| Crystal | Space group | Functional | Result |
|---|---|---|---|
| TiNi7 | Fm-3m | r2SCAN | per-atom electron population of the occupied Ti(3d) states 3.0; titanium 3d band centre (filled states only, Fermi level at zero) -2.98 eV; per-atom electron population of the occupied Ni(3d) states 8.8; nickel 3d band centre (filled states only, Fermi level at zero) -2.25 eV |
| Cs2NaTlSb2 | Ibam | HSE06 | calculated lowest direct bandgap 0.76 eV; calculated Eg (with SOC) 0.47 eV; calculated min. direct gap (incl. SOC) 0.57 eV |
| LiLaPdSn | F-43m | r2SCAN | m*_DOS (electrons) 2.6 mₑ; effective density of states for electrons at T = 300 K 1e+20 cm^-3; energy separation to the next conduction band 1.56 eV; hole mass 0.25 mₑ; hole density-of-states effective mass 1.4 mₑ; valence band effective density of states Nv at 300 K 4.3e+19 cm^-3 |
| La2MgIr3As4 | P-4m2 | r2SCAN | bulk modulus K 129 GPa |
| NbCu3Zn2 | P4/mmm | r2SCAN | interband ε2 at 0.5 eV 128; interband ε2 at 0.75 eV 62; interband ε2 at 1 eV 27; interband ε2 at 1.25 eV 15; interband ε2 at 1.5 eV 9.7; interband ε2 at 2 eV 6.5 |
| manganese uranate | Imma | r2SCAN+U | effective hole mass along the crystallographic c axis 0.79 mₑ; hole effective mass along [010] 1.7 mₑ; effective hole mass parallel to a 3.2 mₑ |
| RhPdSb4 | P21/c | r2SCAN | interband ε2 at 0.5 eV 52; interband ε2 at 0.75 eV 23; interband ε2 at 1 eV 18; interband ε2 at 1.25 eV 27; interband ε2 at 1.5 eV 31; interband ε2 at 2 eV 33 |
| Mg4Pt5Zn | P4/mmm | r2SCAN | bulk modulus K 147 GPa |